DFT results

With r2SCAN on HSE06 geometries, we obtain for magnesium replacing titanium next to hydrogen in an interstitial position in anatase titania [I4_1/amd, #141] (charge 0, spin 1/2, about Cs symmetry, nucleus: Ti with 6 O at 1.84 to 2.06 Å, 2.06 Å from the atom with the most spin, the higher in isotropic coupling's size of 2 such) (remark: this charge is never the stable one; in a test radical the isotropic part was over 25% off the all-electron value) an isotropic ⁴⁷Ti hyperfine coupling a of 4.99 MHz and an axial ⁴⁷Ti hyperfine coupling b (A∥ = a + 2b) of -0.23 MHz.